First-principles data

At the G0W0@r2SCAN, before the exciton level, Cs5GeO3(NH)(NH2) [P1] shows a calculated band gap by G0W0, before the exciton of 4.23 eV.
At the r2SCAN+U level, W₃O₈ [P1̄, no. 2] shows a calculated band gap of 1.03 eV.
According to r²SCAN, Mn₆PtSi [P6̄m2, no. 187] has a largest atomic moment of 3.84 μB, a magnetisation of 0.80 T, a size of the spin polarisation at Fermi level of 0.00 % and a lead of parallel spins over the best other order of -113 meV per magnetic atom.
According to r2SCAN+rVV10, PdIn2Se4 [P-1] has a formation energy of -0.50 eV per atom.